low-density non-crystalline InGaZnO$_4$ (mass density 5.24 g/cm³), Zn atom (bonded to 3 O; to 4 O without the defect; 2.76 Å from the defect) at an O vacancy (charge +2; the missing O was bonded to 1 Ga and 3 Zn; nearest metals Zn at 1.8 Å, Ga at 2.0 Å, Zn at 2.8 Å, Zn at 2.8 Å and In at 3.5 Å)
functional: r²SCAN
remark: not checked against measurements; a learned potential made the glass; includes a lasting rearrangement of the glass; without the cell's charged background, about 0.2 eV higher per unit of positive charge; with the core hole its sign may differ
Zn 1s binding energy shift in the initial-state approximation, relative to the Zn mean in the pristine film: 0.48 eV
defect-induced initial-state shift in the Zn 1s binding energy of the same atom: 0.72 eV